Sr3GeO5 (space group R3m); r2SCAN+rVV10; flatness of the minimum-surface-energy crystal shape 1
CsAsS6 (space group Pmn2_1); r2SCAN+rVV10; flatness of the minimum-surface-energy crystal shape 1.03
GeWO4 (space group P2_13); DFT (r2SCAN); flatness of the minimum-surface-energy crystal shape 1; elongation of the equilibrium morphology 1
scandium tungstate (space group P2_13); DFT (r2SCAN) (remark: with most of the surface rearranged); flatness of the minimum-surface-energy crystal shape 1; elongation of the equilibrium morphology 1
Ta19Nb4Pb2 (space group P4/mmm); DFT (r2SCAN); flatness of the minimum-surface-energy crystal shape 5.38; proportion of the equilibrium particle surface occupied by the dominant facet type 75 %; mean surface energy of the equilibrium morphology 0.85 J/m^2; ΔEf (5 nm particle) 0.234 eV atom⁻¹; sphericity of the Wulff shape 0.59
intermetallic CsTi2ZnBi5 (space group Cmmm); r2SCAN+rVV10; flatness of the minimum-surface-energy crystal shape 1.97; elongation of the equilibrium morphology 1.03
intermetallic HgZn15 (space group P-6m2), face: (0 0 1); r2SCAN+rVV10; flatness of the minimum-surface-energy crystal shape 2; elongation of the equilibrium morphology 1; sphericity of the Wulff shape 0.86; {0001} Wulff area fraction 42 %
wurtzite MgTe (space group P63mc); r2SCAN+rVV10; flatness of the minimum-surface-energy crystal shape 1; mean surface energy of the equilibrium morphology 0.49 J/m^2; ΔEf (5 nm particle) -0.898 eV atom⁻¹
rubidium barium niobium oxide (RbBa4Nb13O22) (space group I4mm); DFT (r2SCAN); flatness of the minimum-surface-energy crystal shape 2.35; proportion of the equilibrium particle surface occupied by the dominant facet type 53 %; mean surface energy of the equilibrium morphology 0.88 J/m^2; ΔEf (5 nm particle) -2.566 eV atom⁻¹
CsRbZn8Sb2Te6O32 (space group P2); DFT (r2SCAN); flatness of the minimum-surface-energy crystal shape 1.06; proportion of the equilibrium particle surface occupied by the dominant facet type 25 %; mean surface energy of the equilibrium morphology 0.81 J/m^2; ΔEf (5 nm particle) -1.298 eV atom⁻¹
CsTa8Si2Te8 (space group P422); DFT (r2SCAN); flatness of the minimum-surface-energy crystal shape 1
cesium hafnium nitride (CsHf2N3) (space group Cmc2_1); DFT (r2SCAN); flatness of the minimum-surface-energy crystal shape 1.01; mean surface energy of the equilibrium morphology 1.29 J/m^2
indium telluride chloride (space group P2_13); r2SCAN+rVV10; flatness of the minimum-surface-energy crystal shape 1; elongation of the equilibrium morphology 1; ΔEf (5 nm particle) -0.767 eV atom⁻¹
RbKCuVSe4 (space group C2/c); r2SCAN+rVV10; flatness of the minimum-surface-energy crystal shape 1.19; proportion of the equilibrium particle surface occupied by the dominant facet type 40 %; mean surface energy of the equilibrium morphology 0.30 J/m^2; ΔEf (5 nm particle) -0.979 eV atom⁻¹; sphericity of the Wulff shape 0.81
RbAsSeS5 (space group Pmn2_1), face: (1 1 0); r2SCAN+rVV10; flatness of the minimum-surface-energy crystal shape 1.06
LiAsTeO6 (space group R3); DFT (r2SCAN) (remark: with most of the surface rearranged); flatness of the minimum-surface-energy crystal shape 1; {0001} Wulff area fraction 0.0 %
La4Si3O12 (space group I-43d); DFT (r2SCAN) (remark: with most of the surface rearranged); flatness of the minimum-surface-energy crystal shape 1; elongation of the equilibrium morphology 1; sphericity of the Wulff shape 0.96
Ag2CdSnSe2S2 (space group C2); r2SCAN+rVV10; flatness of the minimum-surface-energy crystal shape 1.4; proportion of the equilibrium particle surface occupied by the dominant facet type 34 %; mean surface energy of the equilibrium morphology 0.48 J/m^2